According to PBE, TlPbI3 (space group Cmcm) has a density of 6.04 g/cm³, an energy above competing phases of 11 meV/atom and a cohesive energy of 2.44 eV/atom. Measurements on TlPbI3 (Cmcm) find a density of 6.6 g/cm³ (measured density).

At the r²SCAN level, LiSr<sub>2</sub>Fe<sub>2</sub>N<sub>3</sub> (space group #15) shows a density of 4.56 g/cm³, an energy above competing phases of -76 meV/atom and a cohesive energy of 4.31 eV/atom.

According to r²SCAN, CsLuHfO<sub>4</sub> (space group #13) has a density of 6.80 g/cm³, an energy above competing phases of 35 meV/atom and a cohesive energy of 6.57 eV/atom.

At the r2SCAN+rVV10 level, Cu<sub>2</sub>MoI<sub>2</sub>Cl<sub>3</sub> (space group #38) shows a density of 4.70 g/cm³, an energy above competing phases of 33 meV/atom and a cohesive energy of 3.33 eV/atom.

At the r²SCAN level, FeCoIr<sub>2</sub> (space group #25) shows a density of 15.93 g/cm³, an energy above competing phases of 53 meV/atom, a cohesive energy of 5.98 eV/atom and a states at Fermi level of 0.66 per eV per atom.

At the PBE level, Cs<sub>2</sub>PtBi<sub>2</sub> (space group #65) shows a density of 6.88 g/cm³, an energy above competing phases of 38 meV/atom, a cohesive energy of 2.75 eV/atom and a states at Fermi level of 1.00 per eV per atom.

According to r²SCAN, pyrochlore Mn<sub>2</sub>In<sub>2</sub>O<sub>7</sub> has a density of 6.53 g/cm³, an energy above competing phases of -15 meV/atom and a cohesive energy of 4.78 eV/atom.

At the r²SCAN level, Ba<sub>2</sub>ThHfO<sub>6</sub> (space group #12) shows a density of 7.91 g/cm³, an energy above competing phases of 37 meV/atom and a cohesive energy of 6.96 eV/atom.

At the r²SCAN level, Mg<sub>2</sub>FeRh<sub>5</sub>B<sub>2</sub> (space group #127) shows a density of 8.42 g/cm³, an energy above competing phases of -49 meV/atom, a cohesive energy of 5.33 eV/atom and a states at Fermi level of 0.25 per eV per atom.

At the r2SCAN+rVV10 level, Ba<sub>2</sub>Ag<sub>17</sub> (space group #166) shows a density of 9.12 g/cm³, an energy above competing phases of 1 meV/atom, a cohesive energy of 3.16 eV/atom and a states at Fermi level of 0.23 per eV per atom.

At the r²SCAN level, CsVN<sub>2</sub> (space group #64) shows a density of 4.28 g/cm³ and a cohesive energy of 4.67 eV/atom.

At the r²SCAN level, TbRhPd<sub>3</sub>Cd<sub>3</sub> (space group #166) shows a density of 10.83 g/cm³, an energy above competing phases of 18 meV/atom and a states at Fermi level of 0.38 per eV per atom.